Simulation summary

| Crystal | Symmetry | Case | Functional | Remark | Result |
|---|---|---|---|---|---|
| bixbyite In2O3 | Ia-3 | Ru on In's site, S6-symmetric In site, charge +2, 3 unpaired electrons, no free-carrier scattering, 1e20 defects/cm³ | PBEsol (partly with r2SCAN force constants) + T-matrix and Boltzmann transport | the same calculation in r2SCAN missed its lab check on dopants that give free carriers; leaves out scattering by the defect's spin or reorientation; the change in the bonds probably reaches beyond the atoms calculated | mode-averaged phonon scattering rate at 0.5 THz due solely to defect-induced mass disorder 0.00024 ns⁻¹; mode-averaged phonon scattering rate at 1 THz due solely to defect-induced mass disorder 0.0040 ns⁻¹; mode-averaged phonon scattering rate at 1.5 THz due solely to defect-induced mass disorder 0.022 ns⁻¹; mode-averaged phonon scattering rate at 2 THz due solely to defect-induced mass disorder 0.086 ns⁻¹; mode-averaged phonon scattering rate at 3 THz due solely to defect-induced mass disorder 1.5 ns⁻¹; mode-averaged phonon scattering rate at 4 THz due solely to defect-induced mass disorder 1.6 ns⁻¹ |
| 4H-SiC | P63mc | Fe on Si's site, 4H polytype, hexagonal (h) Si site, charge +2, 2 unpaired electrons, no free-carrier scattering, 1e20 defects/cm³ | HSE06 (partly with r2SCAN force constants) + T-matrix and Boltzmann transport | the same calculation in r2SCAN missed its lab check on dopants that give free carriers; leaves out scattering by the defect's spin or reorientation; from a small supercell, whose images affect the defect strongly | mode-averaged phonon scattering rate at 2 THz due solely to defect-induced mass disorder 0.076 ns⁻¹; mode-averaged phonon scattering rate at 3 THz due solely to defect-induced mass disorder 0.44 ns⁻¹; mode-averaged phonon scattering rate at 4 THz due solely to defect-induced mass disorder 1.8 ns⁻¹; mode-averaged phonon scattering rate at 6 THz due solely to defect-induced mass disorder 22 ns⁻¹; mode-averaged phonon scattering rate at 8 THz due solely to defect-induced mass disorder 99 ns⁻¹; mode-averaged phonon scattering rate at 12 THz due solely to defect-induced mass disorder 46 ns⁻¹ |
| zinc telluride | - | Sn_Zn, uncharged, Sn shifted off its lattice site, akin to an interstitial next to a vacancy, 1E20 defects per cm³ | HSE06 (partly with r2SCAN force constants) + T-matrix and Boltzmann transport | the same calculation in r2SCAN missed its lab check | mode-averaged phonon scattering rate at 0.5 THz due solely to defect-induced mass disorder 0.018 ns⁻¹; mode-averaged phonon scattering rate at 1 THz due solely to defect-induced mass disorder 0.71 ns⁻¹; mode-averaged phonon scattering rate at 1.5 THz due solely to defect-induced mass disorder 13 ns⁻¹; mode-averaged phonon scattering rate at 2 THz due solely to defect-induced mass disorder 8.4 ns⁻¹ |
| ZnInGaO4 | R3m | Rh on In's site, ordered model, neutral, 1e20 defects/cm³ | HSE06 (partly with r2SCAN force constants) + T-matrix and Boltzmann transport | the same calculation in r2SCAN missed its lab check; the real, disordered material conducts heat much less well | mode-averaged phonon scattering rate at 0.5 THz due solely to defect-induced mass disorder 0.00016 ns⁻¹; mode-averaged phonon scattering rate at 1 THz due solely to defect-induced mass disorder 0.0026 ns⁻¹; mode-averaged phonon scattering rate at 1.5 THz due solely to defect-induced mass disorder 0.015 ns⁻¹; mode-averaged phonon scattering rate at 2 THz due solely to defect-induced mass disorder 0.044 ns⁻¹; mode-averaged phonon scattering rate at 3 THz due solely to defect-induced mass disorder 5.9 ns⁻¹; mode-averaged phonon scattering rate at 4 THz due solely to defect-induced mass disorder 1.1 ns⁻¹ |